a single Nb adatom at an A step (with a square microfacet) of Ni(111)
functional: transition-state theory on r²SCAN+rVV10 with RPBE's prefactor
remark: this method missed its lab check on barriers; the adatom is metastable, as it's lower once it enters or rearranges the surface
single-path rate of adatom descent at the step via the hopping mechanism at 25 °C: 0.0029 s⁻¹
single-path rate of adatom descent at the step via the hopping mechanism at 100 °C: 2.9 s⁻¹
single-path rate of adatom descent at the step via the hopping mechanism at 250 °C: 8100 s⁻¹
single-path rate of adatom descent at the step via the hopping mechanism at 400 °C: 650000 s⁻¹

isolated Zn adatom at the A step of stepped Co(0001) (square microfacet)
functional: transition-state theory on RPBE
remark: the same calculation in r2SCAN+rVV10 missed its lab check on barriers
single-path rate of adatom descent at the step via the hopping mechanism at 25 °C: 1e+08 s⁻¹
single-path rate of adatom descent at the step via the hopping mechanism at 100 °C: 7.5e+08 s⁻¹
single-path rate of adatom descent at the step via the hopping mechanism at 250 °C: 7.2e+09 s⁻¹
single-path rate of adatom descent at the step via the hopping mechanism at 400 °C: 2.5e+10 s⁻¹

a single Cr adatom at a close-packed step of Cu(100)
functional: transition-state theory on PBEsol with r²SCAN+rVV10's prefactor
remark: the same calculation in r2SCAN+rVV10 missed its lab check on barriers
single-path rate of adatom descent at the step via the hopping mechanism at 25 °C: 0.077 s⁻¹
single-path rate of adatom descent at the step via the hopping mechanism at 100 °C: 43 s⁻¹
single-path rate of adatom descent at the step via the hopping mechanism at 250 °C: 60000 s⁻¹
single-path rate of adatom descent at the step via the hopping mechanism at 400 °C: 3.3e+06 s⁻¹

isolated Sn adatom at the B-type step (triangular microfacet) on Ir(111)
functional: transition-state theory on r²SCAN+rVV10
remark: this method missed its lab check on barriers; the program warned about an electronic state
single-path rate of adatom descent at the step via the hopping mechanism at 25 °C: 110000 s⁻¹
single-path rate of adatom descent at the step via the hopping mechanism at 100 °C: 2.9e+06 s⁻¹
single-path rate of adatom descent at the step via the hopping mechanism at 250 °C: 1.3e+08 s⁻¹
single-path rate of adatom descent at the step via the hopping mechanism at 400 °C: 1e+09 s⁻¹

isolated Sb adatom at the B-type step (triangular microfacet) on Pd(111)
functional: transition-state theory on r²SCAN+rVV10 with PBEsol's prefactor
remark: this method missed its lab check on barriers; the program warned about an electronic state; the slab's magnetism may be an artefact
single-path rate of adatom descent at the step via the hopping mechanism at 25 °C: 0.027 s⁻¹
single-path rate of adatom descent at the step via the hopping mechanism at 100 °C: 17 s⁻¹
single-path rate of adatom descent at the step via the hopping mechanism at 250 °C: 26000 s⁻¹
single-path rate of adatom descent at the step via the hopping mechanism at 400 °C: 1.5e+06 s⁻¹

a single Pd adatom at a B step (with a triangular microfacet) of Ru(0001)
functional: transition-state theory on RPBE with PBEsol's prefactor
remark: the same calculation in r2SCAN+rVV10 missed its lab check on barriers
single-path rate of adatom descent at the step via the hopping mechanism at 25 °C: 16000 s⁻¹
single-path rate of adatom descent at the step via the hopping mechanism at 100 °C: 640000 s⁻¹
single-path rate of adatom descent at the step via the hopping mechanism at 250 °C: 4.2e+07 s⁻¹
single-path rate of adatom descent at the step via the hopping mechanism at 400 °C: 4.3e+08 s⁻¹